Simulation summary

When Bi2UO6 (space group No. 164) ((0001) in-plane biaxial strain of +3%, no out-of-plane cell relaxation) is calculated with r2SCAN, the lowest optical phonon at the zone centre (negative if imaginary) is 46.65 cm⁻¹, the mean electronic relative permittivity is 7.086, the long-wavelength refractive index (mean over directions) is 2.662 and the birefringence (extraordinary less ordinary index) is -0.093.

When InZn2FeN (space group No. 123) is calculated with PET-OMat-S (machine-learned potential) (remark: not the ground state), the lowest optical phonon at the zone centre (negative if imaginary) is -89.15 cm⁻¹.

When Nb2Ag2MgBaO8 (space group No. 147) is calculated with MACE-MPA-0 (machine-learned potential), the lowest optical phonon at the zone centre (negative if imaginary) is -44.34 cm⁻¹.

We ran SevenNet-l3i5 (machine-learned potential) on Mg4Co8Al3Si (space group Pm-3m) and found that its lowest optical phonon at the zone centre (negative if imaginary) is 144.1 cm⁻¹.

We ran r2SCAN on L12 Pd3Ti (biaxially strained by +1.2% in the (111) plane) and found that its lowest optical phonon at the zone centre (negative if imaginary) is 125.5 cm⁻¹.

We ran PBEsol on AlGa2PTe3 (space group No. 8) and found that its lowest optical phonon at the zone centre (negative if imaginary) is 32.91 cm⁻¹.

When OsBaF6 (space group No. 166) is calculated with SevenNet-l3i5 (machine-learned potential), the lowest optical phonon at the zone centre (negative if imaginary) is -35.08 cm⁻¹.

We ran MACE-MPA-0 (machine-learned potential) on Y3MnAl3Ga2 (space group P-62m) and found that its lowest optical phonon at the zone centre (negative if imaginary) is 106.3 cm⁻¹.

When NiRh4Ru (space group No. 38) is calculated with SevenNet-l3i5 (machine-learned potential), the lowest optical phonon at the zone centre (negative if imaginary) is 81.29 cm⁻¹.

We ran MACE-MPA-0 (machine-learned potential) on Y6CdMgSi4 (space group No. 123) and found that its lowest optical phonon at the zone centre (negative if imaginary) is -33.29 cm⁻¹.

We ran rVV10 on C4H4GaI3N2 (space group No. 2) (external pressure of 6 GPa) and found that its lowest optical phonon at the zone centre (negative if imaginary) is 35.50 cm⁻¹.

We ran PBEsol on CoAu2In2 (space group P3m1) and found that its lowest optical phonon at the zone centre (negative if imaginary) is 65.32 cm⁻¹.

We ran PET-OMat-S (machine-learned potential) on Pb7S5Se2 (space group No. 166) and found that its lowest optical phonon at the zone centre (negative if imaginary) is 20.72 cm⁻¹.

When ScLaO3 (space group No. 13) is calculated with SevenNet-0 (machine-learned potential), the lowest optical phonon at the zone centre (negative if imaginary) is -63.62 cm⁻¹.

We ran PBEsol on Sc6SnTe4S (space group C2/m) and found that its lowest optical phonon at the zone centre (negative if imaginary) is 59.36 cm⁻¹.

When TiAgCu4Co2 (space group No. 25) is calculated with EAM (force field), the lowest optical phonon at the zone centre (negative if imaginary) is 60.19 cm⁻¹.

We ran PBEsol on tetragonal double perovskite AuAgCs2Cl6 and found that its lowest optical phonon at the zone centre (negative if imaginary) is 38.41 cm⁻¹.

We ran rigid-ion Morse (force field) on Sn3SiO8 (space group No. 21) and found that its lowest optical phonon at the zone centre (negative if imaginary) is 119.5 cm⁻¹.

When Al2PAs (space group P-4m2) (on the lattice of Ga2PAs) is calculated with CHGNet 0.3.0 (machine-learned potential), the lowest optical phonon at the zone centre (negative if imaginary) is 27.07 cm⁻¹.

When Gd3Pb7 (space group Cmmm) is calculated with PBEsol, the lowest optical phonon at the zone centre (negative if imaginary) is 28.18 cm⁻¹.

We ran r2SCAN+D3(BJ) on C8H4Cl2N2 (space group C2/c) (at 2 GPa) and found that its lowest optical phonon at the zone centre (negative if imaginary) is 51.63 cm⁻¹.

When Ga2B3As3Sb2 (space group Imm2) is calculated with PET-OMat-S (machine-learned potential), the lowest optical phonon at the zone centre (negative if imaginary) is 33.53 cm⁻¹.

When CdPbSn2S4 (space group No. 65) is calculated with vdW-DF-cx, the lowest optical phonon at the zone centre (negative if imaginary) is 45.44 cm⁻¹.

We ran MACE-MPA-0 (machine-learned potential) on Al2Dy6O (space group No. 225) and found that its lowest optical phonon at the zone centre (negative if imaginary) is 27.99 cm⁻¹.

When Ru12LaB6 (space group No. 166) is calculated with SevenNet-0 (machine-learned potential), the lowest optical phonon at the zone centre (negative if imaginary) is -34.33 cm⁻¹.

We ran PET-MAD-S 1.6+D3(BJ) (machine-learned potential) on InAl5P6 (space group C222) and found that its lowest optical phonon at the zone centre (negative if imaginary) is 90.75 cm⁻¹.

When TiC (space group No. 65) is calculated with PET-OMat-S (machine-learned potential), the lowest optical phonon at the zone centre (negative if imaginary) is -97.56 cm⁻¹.

When Al4V (space group No. 87) is calculated with HSE06, the lowest optical phonon at the zone centre (negative if imaginary) is 226.4 cm⁻¹.

When CaSr3Se4 (space group No. 221) (shear strain of +1.12% between the [110] and [001] directions) is calculated with PBEsol, the lowest optical phonon at the zone centre (negative if imaginary) is 65.07 cm⁻¹, the mean electronic relative permittivity is 5.529 and the long-wavelength refractive index (mean over directions) is 2.351.

We ran HSE06 on In2CuAg2 (space group No. 139) and found that its lowest optical phonon at the zone centre (negative if imaginary) is 36.28 cm⁻¹.

We ran MACE-MPA-0 (machine-learned potential) on Mo11Co (space group No. 71) and found that its lowest optical phonon at the zone centre (negative if imaginary) is 106.4 cm⁻¹.

When AlTiHf (space group No. 194) is calculated with MACE-MPA-0 (machine-learned potential), the lowest optical phonon at the zone centre (negative if imaginary) is 58.42 cm⁻¹.